Mg₄NiRh (Cmmm, orthorhombic) by HISS -> elastic Debye temperature θD 423.0 K
Sn₂PbSiO₈ (Cmmm, orthorhombic) by PBEsol -> elastic Debye temperature θD 519.9 K